Computed values

| formula | symmetry | theory | bulk modulus B0 [GPa] |
|---|---|---|---|
| Ru4Al9In3 | P2/m | GGA-PBEsol | 113 |
| InGeSb | R-3m | PET-OMAD-S (machine-learned potential) | 42 |
| La3NAs2 | Immm | HSE | 81 |
| TiRuIrIn | F-43m | PET-OMAD-S (machine-learned potential) | 214 |
| Sr2CdCu | R3m | MACE-MPA-0 (machine-learned potential) | 19 |
| CdY3C | Pm-3m | GGA-PBEsol | 77 |
| IrRh2Al3 | P4/mmm | PET-OMAD-S (machine-learned potential) | 202 |
| NaCuF2 | R-3m | GGA-PBEsol | 38 |